crystal  symmetry  case  method  result
orthorhombic CoNi₆Ge  Amm2, No. 38  well-separated dopants  LDA  density of states within about 0.4 eV of the Fermi energy 1.343 states/eV per atom; spin polarization near EF -41.47 %; net spin magnetic moment per cell 7.175 μB; highest spin magnetic moment among all atomic sites 1.676 μB
Y21Se12Cl2  P1  close pair  HISS  density of states within about 0.4 eV of the Fermi energy 0.553 states/eV per atom
monoclinic SrHg₂InBi  C2/m, No. 12  -  r2SCAN  density of states within about 0.4 eV of the Fermi energy 0.264 states/eV per atom
tetragonal Pt₂AgGa  P4/mmm, No. 123  silicon incorporated on the gallium sublattice, substitution level 1/8  PBEsol  density of states within about 0.4 eV of the Fermi energy 0.256 states/eV per atom
trigonal W₃VS₇Se  P3m1, No. 156  tellurium incorporated on the selenium sublattice, substitution level 1/4  r2SCAN  density of states within about 0.4 eV of the Fermi energy 0.128 states/eV per atom; spin polarization near EF -41.97 %; net spin magnetic moment per cell 3.68 μB; highest spin magnetic moment among all atomic sites 0.923 μB
tetragonal ScMo₂Al₄  I4/mmm, No. 139  -  r2SCAN  density of states within about 0.4 eV of the Fermi energy 0.453 states/eV per atom; G_Hill 94.63 GPa; E_VRH 233.2 GPa; elastic stiffness c11 255.9 GPa; elastic stiffness c12 105.7 GPa; elastic stiffness c13 64.81 GPa
trigonal Ta₇NbN₄  P3m1, No. 156  neutral niobium vacancy, 48 atoms/cell  PBEsol  density of states within about 0.4 eV of the Fermi energy 0.414 states/eV per atom
orthorhombic Ta₄ReMo₂Ir  Pmmm, No. 47  -  vdW-DF3-opt1  density of states within about 0.4 eV of the Fermi energy 0.481 states/eV per atom
rhombohedral Ba₅La₃S₈  R3̄m, No. 166  strontium incorporated on the barium sublattice (site 2 of 3), substitution level 1/10  HSE06  density of states within about 0.4 eV of the Fermi energy 0.279 states/eV per atom
tetragonal ZrGa₂Al  I4̄m2, No. 119  neutral zirconium vacancy, 36 atoms/cell  r²SCAN+SOC  density of states within about 0.4 eV of the Fermi energy 0.312 states/eV per atom
delta-WN  -  lanthanum incorporated on the tungsten sublattice, 5.56% La-doped  HSE06  density of states within about 0.4 eV of the Fermi energy 0.160 states/eV per atom
Nb₂CuC MAX phase  -  -  OFR2  density of states within about 0.4 eV of the Fermi energy 0.664 states/eV per atom
tetragonal CaLa₂SbN  P4/mmm, No. 123  neutral lanthanum on the calcium site, 40 atoms/cell  rev-vdW-DF2  density of states within about 0.4 eV of the Fermi energy 0.618 states/eV per atom
orthorhombic TiNi₂Cu  Pmmn, No. 59  -  r²SCAN+SOC  density of states within about 0.4 eV of the Fermi energy 0.532 states/eV per atom
tetragonal LaRh₂B₂N  I4/mmm, No. 139  -  HSE06  density of states within about 0.4 eV of the Fermi energy 0.117 states/eV per atom
tetragonal InSn₃Te₄  P4/mmm, No. 123  gallium incorporated on the tin sublattice (site 1 of 2), substitution level 1/12  r²SCAN+SOC  density of states within about 0.4 eV of the Fermi energy 0.278 states/eV per atom